## reaction Ni(acac)2* → Ni(acac)* + acac* on Al/Ni-terminated NiAl(110) precovered with 1.8 acac per nm², 1.64 nm² cell, acac: acetylacetonate
optB88-vdW//rev-vdW-DF2 results
remark: the same calculation in rev-vdW-DF2 missed its lab check on clean surfaces' barriers; DFT didn't follow the whole path
barrier height from the adsorbed reactant to the transition state: 0.48 eV
ETS relative to the gas-phase reactant: -1.57 eV

## amorphous In-Zn oxide (In:Zn = 1:1), metal with a share of the trapped electrons at an O vacancy (charge 0)
HSE06 ΔSCF on r²SCAN geometries results
remark: not checked against measurements; a learned potential made the glass; some sites may ionize in a larger cell; some sites aren't minima in HSE06; some sites include a lasting rearrangement of the glass
avg. ΔBE(In 3d) (15 In sites, vs. mean In BE of the defect-free film): -0.22 eV
min. ΔBE(In 3d) (15 In sites, vs. mean In BE of the defect-free film): -0.78 eV
In 3d core-level shift (CLS) from the mean In 3d BE of the defect-free film, maximum across the 15 sites that are In: 0.19 eV
In 3d XPS BE shift variability between sites where the probed atom is In (1 SD, n = 15): 0.23 eV
In 3d XPS binding-energy shift from the element's average in the defect-free film (mean over the 5 sites 3-fold coordinated by O): -0.17 eV
In 3d XPS binding-energy shift from the element's average in the defect-free film (mean over the 6 sites 4-fold coordinated by O): -0.23 eV

## e + ZrF₃Cl → Cl + ZrF₃+ + 2e (dissociative ionization, gas phase)
ωB97M-V//ωB97X-D3(BJ) results
remark: not checked against measurements
Eth (thermochemical, 0 K): 12.97 eV

## amorphous InGaZnO_x (In/Ga/Zn molar ratio 10/1/1), O atom (bonded to 4 In at 2.15 to 2.42 Å), defect-free, quenched sample 3
LAK on r²SCAN geometries results
remark: such values missed their lab check; a learned potential made the glass
nuclear quadrupole coupling constant C_Q of ¹⁷O: 2.73 MHz